DFT results

Formula	Case	Functional	DOS near E_F (about ±0.2 eV) [states/eV per atom]	Total energy per atom referenced to zero strain [meV per atom]	Axial stress under uniaxial loading (tensile positive) [GPa]
Ti2GaN MAX phase	+0.75% [0001] uniaxial strain	DFT-PBEsol	0.408	0.524	1.817